Q: What does DFT-HSE06 give for Sn2MgAg2Cl8 (space group No. 2)?
A: The computed Eg (direct) is 4.04 eV.

Task: estimate the DFT-r2SCAN result for Al4SiO8 (space group No. 14).
Answer: density 4.06 g/cm3 and cohesive energy 6.36 eV per atom
In experiments on Al4SiO8 (2:1 mullite, Pbam), the density is 3.125 g/cm³ (298 K, X-ray diffraction).